Simulation summary

formula; symmetry; case; functional; theoretical E_gap [eV]
HfZrTi2Nb4Ge4; Amm2; at 16 GPa; HSE06 hybrid DFT; 0.0
GdAu₂Mg; Fm3̄m; cell parameters taken from GdAu₂Li; HSE06 hybrid DFT; 0.0